Task: estimate the r2SCAN+rVV10 result for K2AgRuBr6 (R-3m).
Answer: number of 3p electrons per potassium atom in filled states 6.0, VBM-referenced center of mass of the occupied K 3p partial DOS -13.62 eV, number of 4d electrons per silver atom in filled states 9.9, VBM-referenced center of mass of the occupied Ag 4d partial DOS -3.07 eV, number of 4d electrons per ruthenium atom in filled states 6.8 and VBM-referenced center of mass of the occupied Ru 4d partial DOS -2.12 eV

Task: estimate the HSE06 result for KCu2TiCl8 (P-1).
Answer: calculated smallest direct gap 0.93 eV

Q: What does r2SCAN+rVV10 give for La4IrTe3 (Cmmm)?
A: The C_abs/V of a small sphere in water (400–700 nm) is 8.8 μm²/μm³ and the C_abs/V of a small sphere in water (700–1350 nm) is 10 μm²/μm³.

Q: What does r2SCAN+rVV10 give for PtGeSeS2 (C2/m)?
A: The energy above the ground-state hull is 78 meV/atom, the crystal binding energy relative to isolated atoms is 4.21 eV/atom, the ρ_calc is 6.04 g cm⁻³ and the formation energy with SOC is -0.387 eV/atom.

Task: estimate the r2SCAN result for ScO (Fm-3m).
Answer: R(450 nm) 85 %, R(550 nm) 90 %, R(633 nm) 92 % and R(650 nm) 93 %

Q: What does r2SCAN give for Sr2PtGa4Sn2 (I4/mmm)?
A: The bare conduction-electron plasma energy Ep is 4.21 eV, the minimum unscreened ħω_p over polarizations is 4.15 eV, the ħω of the lowest plasmon is 13.02 eV, the plasmonic figure of merit −ε′/ε″ at 633 nm is 0.14, the fraction of incident sunlight absorbed by an opaque specimen is 38 % and the T_lum (film thickness 10 nm) is 19 %.

As measured, EuOCl (P4/nmm) has a density of 6.42 g/cm³.
Q: What does r2SCAN give for PbFCl-type EuOCl?
A: The G-modulus is 36.6 GPa, the Young's modulus E is 94.0 GPa, the ν is 0.29, the ρ_calc is 6.32 g cm⁻³, the B is 67.7 GPa and the AU is 0.80.

Q: What does r2SCAN give for Hf3Co2Ir (P4/mmm)?
A: The shortest Hf–Co bond length is 2.74 Å and the shortest Hf–Ir bond length is 2.81 Å.